Computed values

r²SCAN+D3(BJ) gives hexagonal ordered TiSe₁.₅Te₀.₅ in P6̄m2 (-1.2% uniaxial strain along [0001]) a cell length a of 3.546 Å, a cell parameter along the c axis of 25.46 Å, a D_calc of 5.513 g/cm3, a nearest-neighbor distance averaged over all atoms of 2.622 Å, a distance from tellurium to the closest atom in its first coordination shell of 2.740 Å and a longest Te bond length in the first coordination shell of 2.740 Å.

r²SCAN+D3(BJ) predicts that Nb2Se in P4/nmm (-1% biaxial strain in the (001) plane) has a cell length a of 3.348 Å, a cell parameter along the c axis of 9.914 Å, a D_calc of 7.912 g/cm3, a nearest-neighbor distance averaged over all atoms of 2.700 Å, a distance from niobium to the closest atom in its first coordination shell of 2.643 Å and a longest Nb bond length in the first coordination shell of 3.348 Å.

HSE06+D3 predicts that triclinic C₅H₄N₂O₃Se₂ in P1̄ (at 2 GPa) has a cell length a of 5.835 Å, a length of lattice vector b of 7.322 Å, a cell parameter along the c axis of 8.880 Å, a D_calc of 2.857 g/cm3, a nearest-neighbor distance averaged over all atoms of 1.247 Å and a mean Se-site bond distance (CN = 2) of 1.883 Å.

DFT (r2SCAN) gives hexagonal Sc₂S in P6₃mc (at 1 GPa) a cell length a of 3.527 Å, a cell parameter along the c axis of 11.43 Å, a D_calc of 3.290 g/cm3, a nearest-neighbor distance averaged over all atoms of 2.551 Å, a distance from sulfur to the closest atom in its first coordination shell of 2.550 Å and a longest S bond length in the first coordination shell of 2.553 Å.